DFT results

## monoclinic (P21/c) HfO2 with La on 12.5% of the cation sites and compensating vacancies on 3.12% of the O sites, clamped to the polar phase's (001) plane at 0% biaxial strain, in its own lowest orientation, one quasi-random Hf28La4O62 cell
r2SCAN+rVV10 results
remark: not checked against measurements
energy relative to the polar orthorhombic Pca2_1 film: 4.1 meV per formula unit

## monoclinic P21/c Hf0.5Zr0.5O2 with uncompensated V_O on 1.56% of the O sites, Hf16Zr16O63 SQS supercell, one configuration, matched to the polar phase's (001) plane at +2% biaxial strain, own lowest-energy orientation
HSE06 on r2SCAN+rVV10 geometries results
remark: not checked against measurements
energy relative to the polar orthorhombic Pca2_1 film: -91.7 meV per formula unit

## polar o-Hf0.5Zr0.5O2 with 3.12% of the cations replaced by Zn and 1.56% of the O sites left vacant as compensation, Zr16Hf15ZnO63 SQS supercell, one configuration, matched to the polar phase's (001) plane at 0% biaxial strain, own lowest-energy orientation
HSE06 on r2SCAN+rVV10 geometries results
remark: not checked against measurements
energy relative to the polar orthorhombic Pca2_1 film: 0.0 meV per formula unit

## gadolinium-doped o-HfO2 (Pbcn), dopant content 6.25% of cation sites, compensating oxygen-vacancy content 1.56% of oxygen sites, Hf30Gd2O63 SQS supercell, one configuration, matched to the polar phase's (111) plane at +2% biaxial strain, own lowest-energy orientation
HSE06 on r2SCAN+rVV10 geometries results
remark: not checked against measurements
energy relative to the polar orthorhombic Pca2_1 film: 21.6 meV per formula unit

## antipolar o-Hf0.5Zr0.5O2 (Pbca) with 6.25% of cation sites occupied by La and 6.25% by Ta, Hf14Zr14La2Ta2O64 SQS supercell, one configuration, matched to the polar phase's (001) plane at +2% biaxial strain, own lowest-energy orientation
HSE06 on r2SCAN+rVV10 geometries results
remark: not checked against measurements
energy relative to the polar orthorhombic Pca2_1 film: -4.8 meV per formula unit

## antipolar orthorhombic Pbca Hf0.5Zr0.5O2 with a strontium cation fraction of 3.12% and a compensating oxygen-vacancy concentration of 1.56% of O sites, Zr16Hf15SrO63 SQS supercell, one configuration, matched to the polar phase's (001) plane at +3% biaxial strain, own lowest-energy orientation
DFT (LDA) results
remark: not checked against measurements
energy relative to the polar orthorhombic Pca2_1 film: -38.3 meV per formula unit

## antipolar orthorhombic Pbca HfO2 with an aluminum cation fraction of 12.5% and a compensating oxygen-vacancy concentration of 3.12% of O sites, Hf28Al4O62 SQS supercell, one configuration, matched to the polar phase's (111) plane at 0% biaxial strain, own lowest-energy orientation
DFT (LDA) results
remark: not checked against measurements; a more distorted form of the stress-free polar phase is lower
energy relative to the polar orthorhombic Pca2_1 film: -4.3 meV per formula unit

## P42/nmc-phase HfO2 whose cation sites are 3.12% Be and whose O sites are 1.56% vacant, the vacancies compensating the dopant, Hf31BeO63 SQS supercell, one configuration, matched to the polar phase's (111) plane at 0% biaxial strain, own lowest-energy orientation
DFT (LDA) results
remark: the same calculation in r2SCAN+rVV10 missed its lab check; the tetragonal cell is distorted, and is tetragonal only on average
energy relative to the polar orthorhombic Pca2_1 film: 20.6 meV per formula unit

## P42/nmc-phase HfO2 whose cation sites are 6.25% Nd and whose O sites are 1.56% vacant, the vacancies compensating the dopant, Hf30Nd2O63 SQS supercell, one configuration, matched to the polar phase's (111) plane at +2% biaxial strain, own lowest-energy orientation
HSE06 on r2SCAN+rVV10 geometries results
remark: the same calculation in r2SCAN+rVV10 missed its lab check; the tetragonal cell is distorted, and is tetragonal only on average
energy relative to the polar orthorhombic Pca2_1 film: 9.7 meV per formula unit